Calculated properties

Calculations on NaPb2IO6 [#14] with HSE06 hybrid DFT yield a calculated minimum vertical gap between the valence and conduction bands of 4.42 eV.

Calculations on LiCaNi2As2 [#164] with r2SCAN meta-GGA yield a calculated band gap of 0.00 eV.

Calculations on Hf3Si [#86] (compare: mixture) with DFT-LDA yield a DFT-LDA atomic volume of 18.74 Å³ per atom and a LDA formation energy of -0.553 eV atom⁻¹.

Calculations on C14 SrMg2 [P63/mmc] with DFT (PBEsol) yield a mean formation energy of a set of vacancies of 1.09 eV.